{"formula": "HfSSe", "sg": "P3m1", "case": "sheet, 4 layers", "xc": "r²SCAN+rVV10", "remark": "doubtful", "EA [eV]": 5.06}
{"formula": "Sn3GeO4", "sg": "I4mm", "case": "nanosheet, 1 layer", "xc": "rev-vdW-DF2", "VBM depth below vacuum [eV]": 5.58}
{"formula": "TiMoS2Te2", "sg": "P3m1", "case": "neutral molybdenum-on-tellurium antisite defect (next to 3 Mo), 24-atom cell, from the pure elements", "xc": "PET-MAD-S 1.6 (machine-learned potential)", "remark": "doubtful: it includes the strain energy of another functional's geometry", "defect formation energy [eV]": 3.87}
{"formula": "Sb2SSeTe", "sg": "R3m", "xc": "MACE-MPA-0+D3(BJ) (machine-learned potential)", "remark": "without LO-TO splitting", "highest Γ-point phonon frequency [cm⁻¹]": 236}
{"formula": "AlB2N3", "sg": "I-4m2", "case": "(100) surface, 8.1 Å film", "xc": "WC", "EA [eV]": 3.95}
{"formula": "tin", "sg": "Cmcm", "xc": "PBEsol", "a [angstrom]": 4.617, "unit-cell parameter b [angstrom]": 7.980, "unit-cell parameter c [angstrom]": 7.576, "density [g/cm^3]": 5.650, "mean nearest-neighbor separation [angstrom]": 2.827, "avg. distance from Sn to its 4 NNs [angstrom]": 2.830, "measured": "Sn (white tin (tetragonal), I41/amd): density = 7.31 g/cm³"}
{"formula": "aluminum", "xc": "PBEsol", "Voigt-Reuss-Hill Poisson ratio ν_VRH": 0.339, "polycrystalline longitudinal sound velocity [km/s]": 6.628, "aggregate shear-wave velocity VS [km/s]": 3.273, "elastic-constant Debye temperature TD [K]": 431.6, "measured": "Poisson's ratio = 0.33 (>99.5% pure), longitudinal speed of sound = 6.42 km/s (298 K), transverse speed of sound = 3.1 km/s (273 K), Debye temperature = 428 K (low-temperature value)"}
{"formula": "barium pernitride", "sg": "C2/c", "case": "(010) surface, 6.5 Å film", "xc": "PBEsol", "electronic DOS in a window of about ±0.2 eV centered on the Fermi energy [states/eV per atom]": 0.528}
{"formula": "PdSn4", "sg": "Ccce", "case": "(110) surface, 11.2 Å film", "xc": "r2SCAN", "E_vac − EF [eV]": 4.20}
{"formula": "tungsten mononitride", "sg": "P63/mmc", "case": "bismuth-on-tungsten substitution (site 1 of 2), 25% Bi", "xc": "PBEsol", "doped-site bond distance d_avg, averaged over the 6 nearest neighbours [angstrom]": 2.787, "relative change in volume per atom [%]": 21.20}
{"formula": "TaMoSe4", "sg": "Cm", "case": "nanosheet, 2 layers", "xc": "PBE+D3(BJ)", "density of states at the Fermi energy [states/eV per atom]": 0.583}
{"formula": "CdSnSb2", "sg": "P3m1", "xc": "PET-OMat-S (machine-learned potential)", "remark": "without LO-TO splitting", "highest Γ-point phonon frequency [cm⁻¹]": 173}
{"formula": "Pb3S2Se", "sg": "P-3m1", "case": "(11-20) surface, 8.4 Å film", "xc": "BLYP", "EA [eV]": 3.12}
{"formula": "vanadium aluminum carbide MAX phase", "case": "zinc-on-aluminum substitution, 12.5% Zn", "xc": "PBE", "electronic DOS in a window of about ±0.4 eV centered on the Fermi energy [states/eV per atom]": 0.574}
{"formula": "GeSi3", "sg": "R3m", "case": "(11-20) surface, 3.9 Å film, hydrogen-capped", "xc": "PBE", "VBM depth below vacuum [eV]": 5.03}
{"formula": "VSn2S3Se3", "sg": "Cm", "case": "nanosheet, 1 layer", "xc": "LDA", "E_vac − EF [eV]": 5.68}
{"formula": "Sc3Al", "sg": "Pm-3m", "case": "(111) surface, 5.1 Å film", "xc": "PBEsol", "E_vac − EF [eV]": 3.81}
{"formula": "SiSn", "sg": "P1", "case": "phosphorus-on-silicon substitution (site 4 of 4), 1 in 16", "xc": "rVV10", "remark": "doubtful: it includes the strain energy of another functional's geometry", "energy of substitution [eV]": 0.10}
{"formula": "molybdenite (molybdenum disulphide)", "sg": "P63/mmc", "case": "neutral molybdenum vacancy, 24-atom cell", "xc": "PBE+D3(BJ)", "mean outward NN displacement Δr around the defect [angstrom]": -0.017, "maximum host-atom displacement [angstrom]": 0.028}
{"formula": "SnMoS4", "sg": "Pmmn", "case": "As substituting for S (next to 2 Mo and 1 Sn), 1 in 16", "xc": "optB88-vdW", "electronic DOS in a window of about ±0.4 eV centered on the Fermi energy [states/eV per atom]": 0.369}
{"formula": "Si2CGe", "sg": "P3m1", "xc": "PBEsol", "electronic DOS in a window of about ±0.4 eV centered on the Fermi energy [states/eV per atom]": 0.224}
{"formula": "In4Al2As3Sb3", "sg": "P3m1", "case": "neutral In vacancy (site 3 of 4), 36-atom cell", "xc": "WC", "calculated gap between the highest occupied and lowest unoccupied levels [eV]": 0.000}
{"formula": "GaAl2N2As", "sg": "I-4m2", "case": "(100) surface, 5.1 Å film", "xc": "LDA", "surface energy σ [J/m²]": 1.27}
{"formula": "TiNb3Li4", "sg": "R-3m", "case": "copper-on-lithium substitution (site 1 of 2), under -1% of biaxial strain in the (111) plane, 1 in 16", "xc": "PBEsol", "energy of substitution [eV]": -1.14}